Computed values

crystal  symmetry  case  experimental value  method  result
Ti3Ta2NbGe4  Amm2  -2% biaxial strain in the (001) plane  -  PBEsol  calculated VBM–CBM gap 0.0 eV
Sb2O3  P21/c  -  Sb4O6 (phase not stated): formation enthalpy = -1441 kJ/mol (298.15 K)  rev-vdW-DF2  ΔH_f -1.5 eV per atom